Calculated properties

According to r²SCAN, vacancy-compensated Yb-doped Pca2₁ HfO2, Yb on 12.5% of cation sites and vacancies on 3.12% of O sites (fully relaxed, single Hf28Yb4O62 SQS) (remark: not checked against measurements) has a Hill bulk modulus, BH of 211 GPa and a shear modulus G (VRH) of 95 GPa.
According to r²SCAN+rVV10, tetragonal (P42/nmc) Hf0.5Zr0.5O2 with Dy on 12.5% of the cation sites and compensating vacancies on 3.12% of the O sites (stress-free, one quasi-random Hf14Zr14Dy4O62 cell) (remark: not checked against measurements; the tetragonal cell is distorted, and is tetragonal only on average; nearer to cubic than to tetragonal) has a Hill bulk modulus, BH of 220 GPa and a shear modulus G (VRH) of 81 GPa.
At the r²SCAN+rVV10 level, monoclinic (P21/c) Hf0.5Zr0.5O2 with Al on 3.12% of cation sites and F on 1.56% of anion sites (fully relaxed, single Zr16Hf15AlO63F SQS) (remark: not checked against measurements) shows a Hill bulk modulus, BH of 186 GPa and a shear modulus G (VRH) of 92 GPa.
At the r²SCAN+rVV10 level, monoclinic (P21/c) Hf0.5Zr0.5O2 with Ta on 3.12% of cation sites and N on 1.56% of anion sites (fully relaxed, single Zr16Hf15TaO63N SQS) (remark: not checked against measurements) shows a Hill bulk modulus, BH of 188 GPa and a shear modulus G (VRH) of 99 GPa.
According to DFT-LDA, ZrO2 (polar orthorhombic, No. 29) doped with Mg and W on 3.12% and 3.12% of the cation sites respectively (fully relaxed, single Zr30MgWO64 SQS) (remark: not checked against measurements) has a Hill bulk modulus, BH of 216 GPa and a shear modulus G (VRH) of 106 GPa.
At the r²SCAN+rVV10 level, Ti-substituted ZrO2 with the tetragonal P42/nmc structure and an Ti cation fraction of 12.5% (fully relaxed, single Zr28Ti4O64 SQS) (remark: not checked against measurements) shows a Hill bulk modulus, BH of 180 GPa and a shear modulus G (VRH) of 36 GPa.
According to r²SCAN+rVV10, monoclinic (P21/c) Hf0.5Zr0.5O2 with Y on 6.25% and Ti on 3.12% of cation sites and compensating vacancies on 1.56% of O sites (fully relaxed, single Zr15Hf14Y2TiO63 SQS) (remark: not checked against measurements) has a Hill bulk modulus, BH of 180 GPa and a shear modulus G (VRH) of 93 GPa.
According to r²SCAN+rVV10, HfO2 (polar orthorhombic, No. 29) doped with Ga and Nb on 12.5% and 12.5% of the cation sites respectively (fully relaxed, single Hf24Ga4Nb4O64 SQS) (remark: not checked against measurements; uncertain, as one strain is very soft) has a Hill bulk modulus, BH of 168 GPa and a shear modulus G (VRH) of 95 GPa.
According to r²SCAN+rVV10, monoclinic (P21/c) ZrO2 with Al on 6.25% of the cation sites, Sc on 6.25% of the cation sites and compensating vacancies on 3.12% of the O sites (stress-free, one quasi-random Zr28Al2Sc2O62 cell) (remark: not checked against measurements) has a Hill bulk modulus, BH of 177 GPa and a shear modulus G (VRH) of 86 GPa.
According to r²SCAN+rVV10, (In, Nb) co-doped monoclinic HfO2 (P21/c) with 3.12% In and 3.12% Nb on the cation sites (fully relaxed, single Hf30InNbO64 SQS) (remark: not checked against measurements) has a Hill bulk modulus, BH of 188 GPa and a shear modulus G (VRH) of 102 GPa.
According to r²SCAN+rVV10, vacancy-compensated Pb-doped Pca2₁ ZrO2, Pb on 3.12% of cation sites and vacancies on 1.56% of O sites (fully relaxed, single Zr31PbO63 SQS) (remark: not checked against measurements) has a Hill bulk modulus, BH of 197 GPa and a shear modulus G (VRH) of 103 GPa.
According to r²SCAN+rVV10, the P21/c monoclinic phase of Hf0.75Zr0.25O2 with Ga dopants at 6.25% of cation sites and charge-neutralizing O vacancies at 1.56% of sites (fully relaxed, single Hf23Zr7Ga2O63 SQS) (remark: not checked against measurements) has a Hill bulk modulus, BH of 189 GPa and a shear modulus G (VRH) of 93 GPa.
According to r²SCAN+rVV10, Al,F-codoped polar orthorhombic HfO2 (Pca2₁) with Al on 3.12% of cation sites and F on 1.56% of anion sites (fully relaxed, single Hf31AlO63F SQS) (remark: not checked against measurements) has a Hill bulk modulus, BH of 219 GPa and a shear modulus G (VRH) of 116 GPa.
According to r²SCAN, Hf0.5Zr0.5O2 (polar orthorhombic, No. 29) doped with In and Nb on 12.5% and 12.5% of the cation sites respectively (fully relaxed, single Hf12Zr12In4Nb4O64 SQS) (remark: not checked against measurements) has a Hill bulk modulus, BH of 177 GPa and a shear modulus G (VRH) of 99 GPa.
According to GGA-PBEsol, HfO2 (polar orthorhombic, No. 29) doped with Ca and Nb on 3.12% and 6.25% of the cation sites respectively (fully relaxed, single Hf29Nb2CaO64 SQS) (remark: not checked against measurements) has a Hill bulk modulus, BH of 213 GPa and a shear modulus G (VRH) of 109 GPa.
According to HSE, HfO2 (polar orthorhombic, No. 29) doped with In and Nb on 6.25% and 6.25% of the cation sites respectively (fully relaxed, single Hf28In2Nb2O64 SQS) (remark: not checked against measurements) has a Hill bulk modulus, BH of 206 GPa and a shear modulus G (VRH) of 112 GPa.